Formula & Symmetry & Case & Method & Reflectance at 589 nm [%] & Refractive index at 589 nm \\
\hline
Al2BrClSSe & Pm & 1/1 SL & G0W0+BSE & 11.36 & 2.017 \\